DD-RSH-CAM gives Zn at the Al position (Zn_Al) in ordered Ga₀.₂₅Al₀.₇₅P [P4̄3m, no. 215] (ordered phase of the alloy) (remark: not converged with the cell's size; this method missed its lab check on levels) a photoluminescence linewidth at 300 K for recombination of a conduction-band electron with the defect in charge state 0 of 0.30 eV.
optB88-vdW on rev-vdW-DF2 geometries predicts that an ordered monolayer of the thiol C2H6S (R-SH → RS* + ½ H2, R = ethyl) on bare (111)-oriented aluminum surface (areal density 4.84 nm⁻², 1-molecule supercell) (remark: not checked against measurements; a thicker slab binds a little more weakly) has a reaction energy per molecule relative to the uncoated surface and gas-phase molecules (negative = favorable) of -1.36 eV.
rev-vdW-DF2 predicts that CHCN* → CH* + CN* on Hf/N-terminated HfN(100) (remark: this method missed its lab check; the barrier may be too low, as DFT didn't follow the whole path) has a forward activation barrier from the adsorbed reactant of 2.53 eV.
BEEF-vdW on rev-vdW-DF2 geometries predicts that an ordered monolayer of the carboxylic acid C7H5F9O2 (R-COOH → RCOO* + H*, R = 1H,1H,2H,2H-perfluorohexyl, H* on a surface anion) on bare rutile TiO2(110) (2.61 molecules per nm², 1 per cell) (remark: not checked against measurements; sensitive to the slab's thickness) has a reaction energy per molecule relative to the uncoated surface and gas-phase molecules (negative = favorable) of -1.83 eV.